Simulation summary

compound, symmetry, system, theory, remark, result
Ru, P63/mmc, P migration by the interstitial mechanism, RPBE on rescaled r2SCAN geometries, "not checked against measurements; the small cell strains the interstitial, raising its energy; the small cell strains the saddle, raising its energy", activation energy for migration along [001] neglecting zero-point energy 0.88 eV; migration energy Em along [001] including r2SCAN ZPE 0.86 eV
copper dialuminide (CuAl2), I4/mcm, interstitial Cl (Cl_i) diffusion, r2SCAN+rVV10 on rescaled r2SCAN geometries, not checked against measurements, activation energy for migration along [001] neglecting zero-point energy 1.13 eV; migration energy Em along [001] including r2SCAN ZPE 1.12 eV
dititanium nitride (Ti2N), P42/mnm, interstitial O (O_i) diffusion, r2SCAN+rVV10 on rescaled r2SCAN geometries, not checked against measurements, activation energy for migration along [001] neglecting zero-point energy 0.53 eV; migration energy Em along [001] including r2SCAN ZPE 0.51 eV
palladium silicide (Pd2Si), P-62m, interstitial N (N_i) diffusion, RPBE on rescaled r2SCAN geometries, not checked against measurements, activation energy for migration along [001] neglecting zero-point energy 1.05 eV; migration energy Em along [001] including r2SCAN ZPE 1.07 eV
NbN, P-6m2, H migration by the interstitial mechanism, PBEsol on rescaled r2SCAN geometries, not checked against measurements, activation energy for migration along [001] neglecting zero-point energy 1.25 eV; migration energy Em along [001] including r2SCAN ZPE 1.17 eV
pentatitanium trisilicide (Ti5Si3), P63/mcm, interstitial O (O_i) diffusion, RPBE on rescaled r2SCAN geometries, not checked against measurements, activation energy for migration along [001] neglecting zero-point energy 2.23 eV; migration energy Em along [001] including r2SCAN ZPE 2.23 eV
osmium (Os), P63/mmc, interstitial O (O_i) diffusion, PBEsol on rescaled r2SCAN geometries, the same calculation in r2SCAN missed its lab check on diffusivities; reaching this path from the most stable site may cost more, activation energy for migration along [001] neglecting zero-point energy 1.47 eV; migration energy Em along [001] including r2SCAN ZPE 1.44 eV
WC, P-6m2, H migration by the interstitial mechanism, PBEsol on rescaled r2SCAN geometries, not checked against measurements, activation energy for migration along [001] neglecting zero-point energy 0.50 eV; migration energy Em along [001] including r2SCAN ZPE 0.38 eV
tantalum nitride (TaN), P-6m2, interstitial F (F_i) diffusion, r2SCAN, not checked against measurements; a lower path may have been missed, activation energy for migration along [001] neglecting zero-point energy 3.83 eV; zero-point-corrected activation energy for migration in the [001] direction 3.79 eV
molybdenum monocarbide (MoC), P-6m2, interstitial H (H_i) diffusion, RPBE on rescaled r2SCAN geometries, "not checked against measurements; the barrier along one axis is at rougher settings; one hop wasn't confirmed by a DFT saddle, so a barrier may be higher", activation energy for migration along [001] neglecting zero-point energy 0.41 eV; migration energy Em along [001] including r2SCAN ZPE 0.30 eV
IrO2, P42/mnm, H migration by the interstitial mechanism, r2SCAN, not checked against measurements, activation energy for migration along [001] neglecting zero-point energy 0.94 eV; zero-point-corrected activation energy for migration in the [001] direction 0.79 eV